| formula | symmetry | system | method | remark | result |
|---|---|---|---|---|---|
| Si(100)-(2×1), with one Cl on each dimer atom | - | recoil ejection of Si from the surface, kick along the outward normal to the Si atom, which has 4 Si-Si bonds to the surface and lies 3.15 Å below the highest atom, 1.18 nm² cell at 0 K, one trajectory after a recoil of 13.44 eV | r2SCAN molecular dynamics | - | height gained by the silicon atom after 5.71 fs 0.54 angstrom; height gained by the silicon atom after 12.03 fs 1.07 angstrom; height gained by the silicon atom after 17.96 fs 1.51 angstrom; height gained by the silicon atom after 25.81 fs 2.03 angstrom; height gained by the silicon atom after 34.89 fs 2.54 angstrom; height gained by the silicon atom after 45.49 fs 3.01 angstrom |
| stibnite S3Sb2 | Pnma, no. 62 | Au at the Sb position, 4c site, 6-fold coordinated by sulfur, average site–S distance 2.84 Å | r2SCAN+rVV10 with HSE06 band edges | - | ZPL position for electron capture by a center of charge 0 0.98 eV; relaxation energy for electron capture in charge state 0 0.37 eV; average vibrational quantum for electron capture by a centre of charge 0 27 meV; lower bound on the electron–phonon coupling strength (Huang–Rhys S) for electron capture at defect charge 0 13.8; classical energy barrier to non-radiative electron capture by the defect in charge state 0 0.25 eV; full width at half maximum of the emission band at 300 K for electron capture at charge 0 0.34 eV |
| the reaction C6H6* → cyclo[CCHCHCHCHCH]* + H* on Si-terminated tetragonal WSi2(112) precovered with 14.5 Si per nm² | - | 1.24 nm² cell | optB88-vdW//rev-vdW-DF2 | the same calculation in rev-vdW-DF2 missed its lab check on clean surfaces' barriers; the surface itself rearranges; the layer rearranges into a lower form than its reference; the search may have missed a lower arrangement of the layer | reverse reaction barrier with respect to separately adsorbed products 1.83 eV |
| diamond (C) | - | native C interstitial, charge -1, D2 but nearly D2d symmetry, local vibrational mode: the highest of 2, mainly a stretch of C-C | r²SCAN | - | harmonic isotope shift ν(¹³C) − ν(¹²C) for substitution of the defect C atom -38.9 1/cm; Δω_harm (¹²C→¹³C, one C at 1.29 Å from defect C) -34.1 1/cm |
| F⁻-mediated aqueous Si-O bond scission in Si(C2H5)(CH3)2-OSiH3, modelling a silylated oxide or a low-k film | - | associative pathway, 3 additional explicit waters, etchant concentration 1 mol/L | LC-ωPBE-D3(BJ)/SMD//B3LYP-D4 | this method missed its lab check | Gibbs free energy barrier at 25 °C (largest rise from the reactants or any preceding minimum) 99.8 kJ mol⁻¹; log10 k (Eyring, per bond, k in s⁻¹, 25 °C, 1 M etchant) -4.7 |
| H at an O vacancy site in amorphous In La oxide with In and La in the atomic ratio 5:1 | - | - | HSE06 | a learned potential made the glass; not checked against measurements; the RPA puts such levels lower in energy; some of its traps are shallow in r2SCAN, and may ionise in a larger cell | standard deviation of the ε(+1/-1) transition level across defect sites 0.37 eV; standard deviation of the (+1/-1) charge transition level over sites, after any downhill hop in each charge state 0.25 eV |
| inward-diffusion transition state of H at the ferromagnetic Ni(111) surface | - | most weakly bound H adatom at a coverage of 10.5 atoms/nm² (5 per cell), the rest remaining adsorbed, between its most stable surface site and its most stable subsurface site within 2.15 Å of the surface | rev-vdW-DF2 | - | frequency ν of the softer of the two H vibrations perpendicular to the diffusion path, host held fixed 1510 1/cm; H vibrational frequency (higher of two transverse modes, frozen lattice) 1876 1/cm |
| P63mc phase of ZnO incorporating 1.2×10²¹ Bi atoms per cm³ in place of 2.78% of its Zn atoms | - | periodic dopants in the neutral charge state, lattice vectors of the r2SCAN-relaxed undoped host, spin-orbit effects omitted | HSE06 on r2SCAN geometries | this method missed its lab check | calculated energy gap change due to doping, between the band edges of host character 0.235 eV |
| bond scission step Si(CH3)2(OC(CH3)(CHC(CH3)(O)))(ad) → Si(CH3)(OC(CH3)(CHC(CH3)(O)))(ad) + CH3(ad) at the (111) face of Pt | - | - | rev-vdW-DF2 | not checked against measurements | reaction energy for separately adsorbed reactants and products -0.55 eV |
| orthorhombic AlLu2Ni2 | Immm, no. 71 | - | r2SCAN + Boltzmann transport | this method missed its lab check | ρ_ph along the a axis at 673 K 26.0 μΩ-cm; phonon-limited electrical resistivity along b at 673 K 108 μΩ-cm; ρ_c(673 K), phonon-limited 54.8 μΩ-cm; ρ_ph,avg at 673 K (average over directions) 45.4 μΩ-cm |
| aqueous conversion of [CoBr2(H2O)4] (octahedral, quartet) to [CoBr2(H2O)3] (trigonal bipyramidal, quartet) | - | equation balanced using liquid H2O | LC-ωPBE-D3(BJ)/SMD//B3LYP-D4 with no outer waters | not checked against measurements | standard Gibbs energy change (ΔG°, 25 °C) -6.3 kJ mol⁻¹ |
| initially bare Cu(110), then modified (added N: 8.4 per nm²) | - | recoil ejection of N from the surface, kick along the outward normal to the N atom, which has 4 N-Cu bonds to the surface and is outermost, 0.72 nm² cell at 0 K | PBEsol on r2SCAN geometries | the same calculation in r2SCAN missed its lab check on differences between elements' cohesive energies | vertical dissociation energy for removing a neutral nitrogen atom at fixed geometry 6.25 eV |